[vdW-DF-cx] wurtzite AlN [P63mc], (10-10) surface, 16.2 Å film: calculated smallest valence-to-conduction band gap at the same k-point = 2.916 eV; vs measured: bulk AlN (P63mc): band gap 6.0 eV (direct)
[HSE06@PBE] Ga2AlSb3 [Imm2]: calculated smallest valence-to-conduction band gap at the same k-point = 1.144 eV
[HSE06@PBE] A-La2O3, (11-20)-oriented surface, 5.9 Å thin film: calculated smallest valence-to-conduction band gap at the same k-point = 3.863 eV; vs measured: La2O3 (C-form, Ia-3): optical gap 5.6 eV (film, onset of strong absorption, UV absorption edge)
[GGA-PBEsol] TaVO5 [P21/m], (010)-oriented surface, 9.3 Å thin film: calculated smallest valence-to-conduction band gap at the same k-point = 1.135 eV
[GGA-PBE] LiPN2 [I-42d], (110) surface, 6.4 Å film: calculated smallest valence-to-conduction band gap at the same k-point = 3.210 eV
[HSEsol] NaCuO2 [C2/m]: calculated smallest valence-to-conduction band gap at the same k-point = 2.839 eV
[optB86b-vdW] zinc-blende InP [F-43m], (110)-oriented surface, 4.2 Å thin film: calculated smallest valence-to-conduction band gap at the same k-point = 1.742 eV; vs measured: bulk InP (F-43m): band gap 1.35 eV (300 K)
[PBE0@PBE] Y2O3 [R-3c], (0001)-oriented surface, 10.0 Å thin film: calculated smallest valence-to-conduction band gap at the same k-point = 4.697 eV; vs measured: bulk Y2O3 (Ia-3): band gap 5.6 eV (approximate value)